Calculated properties

- a-Ga-Zn-O (cation ratio Ga:Zn = 1:1), O atom (bonded to 2 Ga and 1 Zn; 3.13 Å from the defect) at an O vacancy with one H 2.2 Å away (charge -1; as H on metal; the missing O was bonded to 1 Ga and 3 Zn; the metals nearest to the vacant site are Zn at 1.5 Å, Zn at 1.9 Å, Zn at 2.1 Å, Ga at 2.3 Å and Ga at 3.4 Å): DFT (r2SCAN) (remark: such values missed their lab check; a learned potential made the glass; the structure isn't a minimum in HSE06; metals trap two of the electrons) ¹⁷O QCC (C_Q) 4.89 MHz, EFG asymmetry parameter η 0.59
- amorphous In-Ga-Zn-O (In:Ga:Zn = 1:4:1), O atom (bonded to 1 In and 2 Ga; 2.92 Å from the defect) at an O vacancy holding two H (charge 0; as two H on metals; the missing O was bonded to 1 In, 1 Ga and 1 Zn; nearest metals Ga at 1.7 Å, Zn at 2.1 Å, In at 2.3 Å, Ga at 3.3 Å and Ga at 3.7 Å): HSE06 on r2SCAN geometries (remark: such values missed their lab check; a learned potential made the glass) ¹⁷O QCC (C_Q) 6.25 MHz
- a-In-Zn-O (cation ratio In:Zn = 2:1), O atom (bonded to 1 In and 3 Zn; 3.36 Å from the defect) at interstitial H (charge +1; as a hydroxyl; nearest metals Zn at 2.4 Å, Zn at 2.5 Å, Zn at 2.5 Å, In at 2.8 Å and Zn at 2.9 Å): LAK on r2SCAN geometries (remark: such values missed their lab check; a learned potential made the glass) ¹⁷O QCC (C_Q) -1.40 MHz
- amorphous Ga-Zn oxide (Ga:Zn = 2:1), O atom (bonded to 1 Ga and 2 Zn; 3.23 Å from the defect) at an O vacancy holding one H (charge +1; as H on metal; the missing O was bonded to 3 Ga; nearest metals Ga at 1.8 Å, Ga at 1.9 Å, Ga at 2.9 Å, Ga at 3.5 Å and Zn at 3.5 Å): DFT (r2SCAN) (remark: such values missed their lab check; a learned potential made the glass) ¹⁷O QCC (C_Q) 5.15 MHz, EFG asymmetry parameter η 0.64
- a-In-Ga-O (cation ratio In:Ga = 1:1), O atom (bonded to 3 In and 1 Ga; 3.30 Å from the defect) at interstitial H (charge +1; as a hydroxyl; nearest metals In at 2.6 Å, In at 2.6 Å, In at 3.0 Å, In at 3.4 Å and In at 3.4 Å): LAK on r2SCAN geometries (remark: such values missed their lab check; a learned potential made the glass) ¹⁷O QCC (C_Q) -1.38 MHz
- InGaZnO4 in the amorphous state, O atom (bonded to 2 Ga and 1 Zn; 3.03 Å from the defect) at an O vacancy with one H 2.2 Å away (charge -1; as H on metal; the missing O was bonded to 1 In, 1 Ga and 1 Zn; the metals nearest to the vacant site are In at 1.6 Å, Ga at 1.7 Å, Zn at 2.5 Å, Zn at 2.7 Å and Ga at 3.7 Å): HSE06 on r2SCAN geometries (remark: such values missed their lab check; a learned potential made the glass; metals trap two of the electrons, and in HSE06 such forms are almost never as stable as charge +1) ¹⁷O QCC (C_Q) 4.91 MHz
- amorphous In-Ga-Zn-O (In:Ga:Zn = 2:3:1), O atom (bonded to 3 In; to 3 In and 1 Ga without the defect; 2.81 Å from the defect) at interstitial H (charge -1; as a hydroxyl; nearest metals Ga at 2.5 Å, In at 2.6 Å, In at 2.7 Å, In at 3.0 Å and In at 3.2 Å): HSE06 on r2SCAN geometries (remark: such values missed their lab check; a learned potential made the glass; it may ionize in a larger cell; metals trap two of the electrons, and in HSE06 such forms are almost never as stable as charge +1) ¹⁷O QCC (C_Q) 3.98 MHz
- amorphous In-Ga-Zn oxide (In:Ga:Zn = 2:1:3), O atom (bonded to 1 In and 2 Ga at 1.88 to 2.17 Å), defect-free, quenched sample 6: r2SCAN with semicore states (remark: such values missed their lab check; a learned potential made the glass) ¹⁷O QCC (C_Q) 4.81 MHz
- a-Ga-Zn-O (cation ratio Ga:Zn = 5:1), O atom (bonded to 2 Ga and 1 Zn; 2.58 Å from the defect) at an O vacancy (charge 0; the missing O was bonded to 3 Ga; nearest metals Ga at 1.4 Å, Ga at 1.6 Å, Ga at 2.0 Å, Ga at 2.8 Å and Zn at 3.1 Å): LAK on r2SCAN geometries (remark: such values missed their lab check; a learned potential made the glass) ¹⁷O QCC (C_Q) 4.28 MHz
- a-In-Zn-O (cation ratio In:Zn = 5:1), O atom (bonded to 3 In; 2.53 Å from the defect) at interstitial H (charge -1; as a hydroxyl; nearest metals In at 2.5 Å, In at 2.6 Å, In at 2.6 Å, In at 2.8 Å and In at 2.9 Å): LAK on r2SCAN geometries (remark: such values missed their lab check; a learned potential made the glass; it may ionize in a larger cell; metals trap two of the electrons, and in HSE06 such forms are almost never as stable as charge +1) ¹⁷O QCC (C_Q) 4.03 MHz
- amorphous In-Ga-Zn-O (In:Ga:Zn = 5:1:6), O atom (bonded to 2 In and 1 Zn at 1.92 to 2.07 Å), undefected host, quenched structure no. 5: LAK on r2SCAN geometries (remark: such values missed their lab check; a learned potential made the glass) ¹⁷O QCC (C_Q) 3.51 MHz
- amorphous In-Ga-Zn-O (In:Ga:Zn = 3:1:1), O atom (neighbours Ga at 1.84 Å (which has 4 O), Zn at 2.04 Å (5 O), Zn at 2.17 Å (4 O), In at 2.22 Å (4 O); 2.71 Å from the defect) at an O vacancy (charge 0; the missing O was bonded to 2 In and 2 Zn; nearest metals In at 1.6 Å, In at 1.8 Å, Zn at 2.3 Å, Zn at 2.5 Å and Zn at 3.2 Å): LAK on r2SCAN geometries (remark: such values missed their lab check; a learned potential made the glass; includes a lasting rearrangement of the glass) ¹⁷O QCC (C_Q) -4.61 MHz, EFG asymmetry parameter η 0.78
- a-In-Ga-O (cation ratio In:Ga = 1:2), O atom (bonded to 1 In and 2 Ga; to 1 In and 3 Ga without the defect; 2.11 Å from the defect) at an O vacancy (charge 0; the missing O was bonded to 3 Ga; nearest metals Ga at 1.6 Å, Ga at 2.0 Å, Ga at 2.1 Å, In at 3.3 Å and Ga at 3.4 Å): LAK on r2SCAN geometries (remark: such values missed their lab check; a learned potential made the glass; includes a lasting rearrangement of the glass) ¹⁷O QCC (C_Q) 2.47 MHz
- a-In-Ga-O (cation ratio In:Ga = 1:5), O atom (bonded to 1 In and 2 Ga at 1.80 to 2.18 Å), undefected host, quenched structure no. 8: LAK on r2SCAN geometries (remark: such values missed their lab check; a learned potential made the glass; the sign means little, as η is near 1) ¹⁷O QCC (C_Q) 3.78 MHz
- a-Ga-Zn-O (cation ratio Ga:Zn = 1:2), O atom (neighbours Ga at 1.85 Å (which has 5 O), Zn at 1.89 Å (4 O), Ga at 1.90 Å (5 O); 3.61 Å from the defect) at interstitial H (charge -1; as H on metal; nearest metals Zn at 1.7 Å, Ga at 1.7 Å, Zn at 2.7 Å, Zn at 3.0 Å and Zn at 3.1 Å): HSE06 on r2SCAN geometries (remark: such values missed their lab check; a learned potential made the glass; usually not the lowest form at this charge) ¹⁷O QCC (C_Q) 4.01 MHz, EFG asymmetry parameter η 0.69
- amorphous In-Ga-Zn-O (In:Ga:Zn = 1:2:1), O atom (bonded to 1 In, 1 Ga and 1 Zn; 3.54 Å from the defect) at interstitial H (charge -1; as H on metal; nearest metals Ga at 1.6 Å, Zn at 2.2 Å, Zn at 2.6 Å, Ga at 3.1 Å and Ga at 3.2 Å): DFT (r2SCAN) (remark: such values missed their lab check; a learned potential made the glass; usually not the lowest form at this charge; includes a lasting rearrangement of the glass) ¹⁷O QCC (C_Q) 6.04 MHz, EFG asymmetry parameter η 0.32